| compound | system | theory | remark | result |
|---|---|---|---|---|
| bare RuAl(110) | ordered monolayer of the carboxylic acid C7HF5O2 (R-COOH → RCOO* + ½ H2, R = pentafluorophenyl) | optB88-vdW on rev-vdW-DF2 geometries | not checked against measurements; r2SCAN+rVV10's magnetism here may be an artefact; a small difference, which magnifies errors | energy change per molecule added on taking the packing density from 2.66 to 3.19 per nm² (negative if energy is released) -2.9 eV; energy change per molecule added on taking the packing density from 3.19 to 3.99 per nm² (negative if energy is released) -2.5 eV |
| polar orthorhombic Hf₀.₅Zr₀.₅O₂ (space group 29) with a cation-site Ce fraction of 12.5% | in-plane lattice fixed to the polar phase's (111) plane at +2% biaxial strain, most stable orientation of this phase, one Hf₁₄Zr₁₄Ce₄O₆₄ special quasirandom structure | r2SCAN+rVV10 | - | mean Bader charge on Ce atoms 2.42 e; mean Bader charge on Hf atoms 2.73 e; mean Bader charge on Zr atoms 2.69 e; mean Bader charge on O atoms -1.34 e |